## Ni3IrTi3Si5 (R3m), biaxially strained by -1% in the (0001) plane
DFT-r2SCAN results
relative change in the (0001) interplanar spacing: 0.919 %